DFT results

| Crystal | Symmetry | System | Theory | Remark | Result |
|---|---|---|---|---|---|
| Pb7SSe4Te2 | R-3m, No. 166 | +1.6% uniaxial strain along [11-20], other dimensions held | PET-OMat-S (machine-learned potential) | - | strain energy Es 1.714 meV/atom; σ_uniaxial (tensile > 0) 1.116 GPa |
| TaNb3N4 | Cm, No. 8 | - | r²SCAN | - | average volume per atom 11 Å³/atom |
| Mn3Co4Al | Cmmm, No. 65 | +2.25% biaxial strain in the (001) plane, other dimensions held | r²SCAN | - | total magnetic moment per atom 1.5 Bohr magnetons per atom |
| Bi3S3O2 | I4/mmm, No. 139 | - | HSE06+D3(BJ) | - | calculated min. direct gap 0.882 eV |
| BaCaNH | P6_3mc, No. 186 | +2.4% uniaxial strain along [0001], other dimensions held | HSE | - | calculated bandgap energy 2.7 eV |
| ReMo3O12 | Im-3m, No. 229 | - | r²SCAN | - | formation energy from the elements -1.9 eV/atom |
| HfZrMoTiO8 | P222, No. 16 | +1.6% uniaxial strain along [010], other dimensions held | vdW-DF-cx | - | largest local spin magnetic moment μ_spin 1.475 Bohr magnetons |
| HfPtCuIn | F-43m, No. 216 | - | GGA-PBEsol | - | average volume per atom 17 Å³/atom |
| Hf2ZrTiO8 | C2/m, No. 12 | +1% biaxial strain in the (001) plane | GGA-PBEsol | doubtful | CBM effective mass 1.07 m_e |
| LaCuPb | P63mc | - | PET-OMat-S (machine-learned potential) | - | formation energy from the elements -0.4 eV/atom |
| CdFeRh4Al2 | P4/mmm | - | N12 | - | density of states N(E) averaged over approximately EF ± 0.2 eV 0.295 states/eV per atom; spin polarisation of the electronic states near the Fermi level -32.97 %; largest local spin magnetic moment μ_spin 3.024 Bohr magnetons |
| C8H10N2 | P2_1/c, No. 14 | - | HSE06+D3(BJ) | - | calculated min. direct gap 7.847 eV; hole effective mass mh* harmonically averaged over directions 1.696 m_e |